Simulation summary

Q: What does HSE06-D3(BJ)//r2SCAN+rVV10 with a ωB97M-V cluster correction give for the etch step (*O)3Si(CH3) + H(g) → (*O)3Si(CH2•) + H2(g) (H• taking H) on α-cristobalite SiO2(101) surface with 4.9 single silanols/nm² (1.63 nm² surface cell) (remark: r2SCAN+rVV10 missed its lab check on barriers; semilocal DFT tends to lower or remove radicals' barriers)?
A: The reaction barrier measured from the adsorbed initial state is 0.51 eV, the TS energy relative to isolated reactants is 0.49 eV, the reverse activation energy relative to the adsorbed products is 0.52 eV and the overall energy barrier (largest increase from any state to a subsequent one, including desorption) is 0.51 eV.

Q: What does rev-vdW-DF2//r2SCAN+rVV10 give for the reaction Si-H* + aniline → Si-NHPh* + H2 on Si(100)-(2×1), with one NH2 and one H on each dimer, and every NH2 on the same side of the row (1.18 nm² cell) (remark: r2SCAN+rVV10 missed its lab check on barriers)?
A: The energy barrier with respect to the adsorbed state is 1.90 eV and the E_TS relative to the separated reactants is 1.27 eV.